Simulation summary

## Pt<sub>5</sub>SiAs (P4/mmm)
MACE-MPA-0 (machine-learned potential) results
remark: doubtful: the cell is unstable against strain in DFT
elastic stiffness coefficient c<sub>44</sub>: 51.04 GPa
Poisson's ratio (Voigt–Reuss–Hill average): 0.436

## Cd<sub>4</sub>HgZnTe<sub>6</sub> (P3m1)
MACE-MPA-0 (machine-learned potential) results
elastic stiffness coefficient c<sub>44</sub>: 10.65 GPa
Poisson's ratio (Voigt–Reuss–Hill average): 0.338
longitudinal sound speed in the polycrystalline material: 2.998 km s⁻¹
S-wave velocity of the polycrystalline material: 1.485 km s⁻¹
elastic Debye temperature θ<sub>D</sub>: 150.8 K

## Al8PAs6Sb (R3m)
PET-OMat-S (machine-learned potential) results
elastic stiffness coefficient c<sub>44</sub>: 33.86 GPa
Poisson's ratio (Voigt–Reuss–Hill average): 0.255
Vickers hardness (empirical model): 5.749 GPa
longitudinal sound speed in the polycrystalline material: 5.719 km s⁻¹
S-wave velocity of the polycrystalline material: 3.278 km s⁻¹
elastic Debye temperature θ<sub>D</sub>: 376.0 K

## MgHg<sub>2</sub>ZnS<sub>4</sub> (R3m)
PET-OMat-S (machine-learned potential) results
elastic stiffness coefficient c<sub>44</sub>: 17.64 GPa
Poisson's ratio (Voigt–Reuss–Hill average): 0.338
longitudinal sound speed in the polycrystalline material: 3.907 km s⁻¹
S-wave velocity of the polycrystalline material: 1.932 km s⁻¹
elastic Debye temperature θ<sub>D</sub>: 223.3 K

## CrFePt2 (I-4m2)
PET-OMat-S (machine-learned potential) results
elastic stiffness coefficient c<sub>44</sub>: 156.4 GPa
Poisson's ratio (Voigt–Reuss–Hill average): 0.242
longitudinal sound speed in the polycrystalline material: 4.788 km s⁻¹
S-wave velocity of the polycrystalline material: 2.792 km s⁻¹
elastic Debye temperature θ<sub>D</sub>: 389.3 K

## TiGa<sub>2</sub>Al (I-4m2)
SevenNet-l3i5 (machine-learned potential) results
elastic stiffness coefficient c<sub>44</sub>: 39.56 GPa
Poisson's ratio (Voigt–Reuss–Hill average): 0.350
longitudinal sound speed in the polycrystalline material: 5.326 km s⁻¹
S-wave velocity of the polycrystalline material: 2.555 km s⁻¹
elastic Debye temperature θ<sub>D</sub>: 339.7 K

## NaLuPo<sub>2</sub> (R-3m)
PET-MAD-S 1.6 (machine-learned potential) results
elastic stiffness coefficient c<sub>44</sub>: 16.40 GPa
Poisson's ratio (Voigt–Reuss–Hill average): 0.234
longitudinal sound speed in the polycrystalline material: 2.694 km s⁻¹
S-wave velocity of the polycrystalline material: 1.587 km s⁻¹
elastic Debye temperature θ<sub>D</sub>: 164.4 K

## KNa<sub>2</sub>Au<sub>3</sub>SbP (R3m)
LDA results
elastic stiffness coefficient c<sub>44</sub>: 18.90 GPa
Poisson's ratio (Voigt–Reuss–Hill average): 0.309
longitudinal sound speed in the polycrystalline material: 2.838 km s⁻¹
S-wave velocity of the polycrystalline material: 1.492 km s⁻¹
elastic Debye temperature θ<sub>D</sub>: 174.7 K

## K2InScS4 (P-3m1)
PET-MAD-S 1.6 (machine-learned potential) results
elastic stiffness coefficient c<sub>44</sub>: 28.63 GPa
Poisson's ratio (Voigt–Reuss–Hill average): 0.243
longitudinal sound speed in the polycrystalline material: 5.357 km s⁻¹
S-wave velocity of the polycrystalline material: 3.123 km s⁻¹
elastic Debye temperature θ<sub>D</sub>: 360.1 K

## PtZr<sub>3</sub>SSe<sub>7</sub> (P3m1)
rVV10 results
elastic stiffness coefficient c<sub>44</sub>: 12.53 GPa
Poisson's ratio (Voigt–Reuss–Hill average): 0.243
N(E) within ~0.4 eV of E<sub>F</sub>: 0.191 states/eV per atom

## Ni2Zn2Ge (P-3m1)
PET-OMat-S (machine-learned potential) results
elastic stiffness coefficient c<sub>44</sub>: 50.25 GPa
Poisson's ratio (Voigt–Reuss–Hill average): 0.308
longitudinal sound speed in the polycrystalline material: 5.025 km s⁻¹
S-wave velocity of the polycrystalline material: 2.647 km s⁻¹
elastic Debye temperature θ<sub>D</sub>: 366.1 K

## MgPtIn (F-43m)
optPBE-vdW results
elastic stiffness coefficient c<sub>44</sub>: 19.60 GPa
Poisson's ratio (Voigt–Reuss–Hill average): 0.383
longitudinal sound speed in the polycrystalline material: 3.572 km s⁻¹
S-wave velocity of the polycrystalline material: 1.556 km s⁻¹
elastic Debye temperature θ<sub>D</sub>: 187.3 K

## W2NbSb (P42/mmc)
PET-MAD-S 1.6 (machine-learned potential) results
elastic stiffness coefficient c<sub>44</sub>: 67.24 GPa
Poisson's ratio (Voigt–Reuss–Hill average): 0.310
longitudinal sound speed in the polycrystalline material: 4.894 km s⁻¹
S-wave velocity of the polycrystalline material: 2.568 km s⁻¹
elastic Debye temperature θ<sub>D</sub>: 332.0 K

## Nb<sub>2</sub>VMn (Fm-3m)
PBEsol results
elastic stiffness coefficient c<sub>44</sub>: 34.16 GPa
Poisson's ratio (Voigt–Reuss–Hill average): 0.383
longitudinal sound speed in the polycrystalline material: 5.834 km s⁻¹
S-wave velocity of the polycrystalline material: 2.542 km s⁻¹
elastic Debye temperature θ<sub>D</sub>: 350.5 K

## Ba<sub>2</sub>SCl<sub>2</sub> (P-3m1)
PET-OMat-S+D3(BJ) (machine-learned potential) results
elastic stiffness coefficient c<sub>44</sub>: 21.96 GPa
Poisson's ratio (Voigt–Reuss–Hill average): 0.316

## GaB<sub>4</sub>P<sub>4</sub>Sb (I-4)
PET-OMat-S (machine-learned potential) results
elastic stiffness coefficient c<sub>44</sub>: 116.3 GPa
Poisson's ratio (Voigt–Reuss–Hill average): 0.181
Vickers hardness (empirical model): 14.96 GPa
longitudinal sound speed in the polycrystalline material: 7.856 km s⁻¹
S-wave velocity of the polycrystalline material: 4.904 km s⁻¹
elastic Debye temperature θ<sub>D</sub>: 660.3 K

## MgNb<sub>2</sub>Ru<sub>3</sub> (P4/mmm)
PET-OMat-S (machine-learned potential) results
elastic stiffness coefficient c<sub>44</sub>: 71.26 GPa
Poisson's ratio (Voigt–Reuss–Hill average): 0.274
longitudinal sound speed in the polycrystalline material: 5.591 km s⁻¹
S-wave velocity of the polycrystalline material: 3.119 km s⁻¹
elastic Debye temperature θ<sub>D</sub>: 410.4 K

## Al<sub>2</sub>SnS (I-42d)
PET-MAD-S 1.6 (machine-learned potential) results
elastic stiffness coefficient c<sub>44</sub>: 32.16 GPa
Poisson's ratio (Voigt–Reuss–Hill average): 0.284
longitudinal sound speed in the polycrystalline material: 4.863 km s⁻¹
S-wave velocity of the polycrystalline material: 2.672 km s⁻¹
elastic Debye temperature θ<sub>D</sub>: 304.8 K

## ordered Zr<sub>0.5</sub>Ti<sub>0.5</sub>Zn<sub>2</sub> (F-43m)
PBEsol results
elastic stiffness coefficient c<sub>44</sub>: 69.38 GPa
largest local magnetic moment (spin contribution): 1.108 μB
Poisson's ratio (Voigt–Reuss–Hill average): 0.262
longitudinal sound speed in the polycrystalline material: 5.374 km s⁻¹
S-wave velocity of the polycrystalline material: 3.052 km s⁻¹
elastic Debye temperature θ<sub>D</sub>: 407.0 K

## YLuNbAsO8 (I-4m2)
PET-OMAD-S (machine-learned potential) results
elastic stiffness coefficient c<sub>44</sub>: 26.49 GPa
Poisson's ratio (Voigt–Reuss–Hill average): 0.352
longitudinal sound speed in the polycrystalline material: 5.524 km s⁻¹
S-wave velocity of the polycrystalline material: 2.638 km s⁻¹
elastic Debye temperature θ<sub>D</sub>: 369.1 K

## Rb3SeO4H (P-43m)
PBEsol results
elastic stiffness coefficient c<sub>44</sub>: 13.96 GPa
Poisson's ratio (Voigt–Reuss–Hill average): 0.271
longitudinal sound speed in the polycrystalline material: 3.421 km s⁻¹
S-wave velocity of the polycrystalline material: 1.918 km s⁻¹
elastic Debye temperature θ<sub>D</sub>: 228.1 K

## CsRbZnSe (F-43m)
PET-OMat-S (machine-learned potential) results
elastic stiffness coefficient c<sub>44</sub>: 7.75 GPa
Poisson's ratio (Voigt–Reuss–Hill average): 0.286
longitudinal sound speed in the polycrystalline material: 2.358 km s⁻¹
S-wave velocity of the polycrystalline material: 1.291 km s⁻¹
elastic Debye temperature θ<sub>D</sub>: 126.7 K

## AgZr<sub>6</sub>Al (P4/mmm)
EAM (force field) results
elastic stiffness coefficient c<sub>44</sub>: 44.18 GPa
Poisson's ratio (Voigt–Reuss–Hill average): 0.371
longitudinal sound speed in the polycrystalline material: 4.440 km s⁻¹
S-wave velocity of the polycrystalline material: 2.011 km s⁻¹
elastic Debye temperature θ<sub>D</sub>: 240.4 K

## Mg4ZnO5 (I4/mmm)
PET-OMat-S (machine-learned potential) results
elastic stiffness coefficient c<sub>44</sub>: 125.4 GPa
Poisson's ratio (Voigt–Reuss–Hill average): 0.227
longitudinal sound speed in the polycrystalline material: 8.428 km s⁻¹
S-wave velocity of the polycrystalline material: 5.009 km s⁻¹
elastic Debye temperature θ<sub>D</sub>: 772.7 K